At the r2SCAN level, VMoP2 [Imm2] shows a formation energy from the elements of -0.79 eV atom⁻¹. At the r2SCAN+rVV10 level, LiLaTe2 [Pmmn] shows a formation energy from the elements of -1.60 eV atom⁻¹. According to r2SCAN, SrAgIn2 [R3m] has a formation energy from the elements of -0.37 eV atom⁻¹. At the r2SCAN+rVV10 level, triclinic C4H8CuO6 [P-1, #2] shows a formation energy from the elements of -0.80 eV atom⁻¹. According to r2SCAN, monoclinic Be2Cs2O3 [P2_1/c, #14] has a formation energy from the elements of -2.25 eV atom⁻¹. According to r2SCAN, orthorhombic V4GdEu3O16 [C222, #21] has a formation energy from the elements of -3.05 eV atom⁻¹. According to r2SCAN, tetragonal Rh3Sr4O10 [I4/mmm, #139] has a formation energy from the elements of -1.95 eV atom⁻¹. At the r2SCAN level, tetragonal VMgLa2N [P4/mmm, #123] shows a formation energy from the elements of -0.66 eV atom⁻¹. According to r2SCAN, trigonal GaCu4Pt [P-3m1, #164] has a formation energy from the elements of -0.17 eV atom⁻¹. At the r2SCAN level, trigonal Zr2YN3 [P-3m1, #164] shows a formation energy from the elements of -1.96 eV atom⁻¹. According to r2SCAN+U, monoclinic Mn3O5B [P2/m, #10] has a formation energy from the elements of -2.24 eV atom⁻¹. At the r2SCAN+rVV10 level, triclinic AuAsAt [P-1, #2] shows a formation energy from the elements of 0.00 eV atom⁻¹.